[DFT (r2SCAN)] WSiC2 (Pmn21, No. 31): lattice constant a = 3.094 Å, b lattice parameter = 6.655 Å, lattice constant c = 4.493 Å, density ρ = 8.469 g/cm³, mean nearest-neighbor separation = 1.910 Å
[DFT (r2SCAN)] Ta2O5 (Pmmn), +4.5% biaxial strain in the (001) plane: lattice constant a = 4.009 Å, b lattice parameter = 13.59 Å, lattice constant c = 3.839 Å, density ρ = 7.018 g/cm³, mean nearest-neighbor separation = 1.972 Å, shortest O–neighbor distance in the first coordination shell = 1.921 Å; vs expt.: unstrained Ta2O5 (phase not stated): density = 8.2 g/cm³ (given as specific gravity)
[DFT (r2SCAN)] MoNi2Al (P4/mmm): lattice constant a = 2.675 Å, lattice constant c = 6.858 Å, density ρ = 8.135 g/cm³, mean nearest-neighbor separation = 2.505 Å, shortest Ni–neighbor distance in the first coordination shell = 2.456 Å, maximum distance from Ni to its first-shell neighbors = 2.675 Å
[DFT (r2SCAN)] ordered AlP0.6As0.4 (R3m, No. 160), (0001) plane strained biaxially by -1.2%: lattice constant a = 3.879 Å, lattice constant c = 48.38 Å, density ρ = 2.983 g/cm³, mean nearest-neighbor separation = 2.378 Å, shortest As–neighbor distance in the first coordination shell = 2.409 Å, maximum distance from As to its first-shell neighbors = 2.450 Å
[DFT (r2SCAN)] Zr2Ta2SiGe (Imma, No. 74), (001) plane strained biaxially by -1%: lattice constant a = 5.377 Å, b lattice parameter = 5.378 Å, lattice constant c = 15.03 Å, density ρ = 9.862 g/cm³, mean nearest-neighbor separation = 2.732 Å, shortest Zr–neighbor distance in the first coordination shell = 2.787 Å
[DFT (r2SCAN)] sodium zirconium nitride NaZr2N3 (P-3m1, No. 164): lattice constant a = 3.278 Å, lattice constant c = 8.340 Å, density ρ = 5.295 g/cm³, mean nearest-neighbor separation = 2.246 Å, mean nearest-neighbour (NN) distance of zirconium for a coordination number of 6 = 2.252 Å
[DFT (r2SCAN)] NaLuRuH6 (F-43m): lattice constant a = 6.884 Å, density ρ = 6.211 g/cm³, mean nearest-neighbor separation = 1.857 Å, shortest Ru–neighbor distance in the first coordination shell = 1.692 Å, maximum distance from Ru to its first-shell neighbors = 1.692 Å
[DFT (r2SCAN)] indium gallium zinc oxide InGaZnO4 (R3m, No. 160), +0.75% uniaxial strain parallel to [1-100]: lattice constant a = 3.327 Å, lattice constant c = 25.71 Å, density ρ = 6.381 g/cm³, mean nearest-neighbor separation = 1.981 Å, shortest O–neighbor distance in the first coordination shell = 1.914 Å, maximum distance from O to its first-shell neighbors = 2.200 Å; vs expt.: InGaZnO4 (amorphous): density = 5.9 g/cm³ (film, X-ray reflectivity)